Computed values

MS1 gives Al4GePt (101) (P4/mmm) (6.9 Å thick film) (remark: doubtful: it includes the strain energy of another functional's geometry) a surface energy γ of 0.97 J/m2.
rev-vdW-DF2 predicts that the (110) surface of CaPtPdIn (F-43m) (4.7 Å film) (remark: doubtful: it includes the strain energy of another functional's geometry) has a surface energy γ of 0.76 J/m2.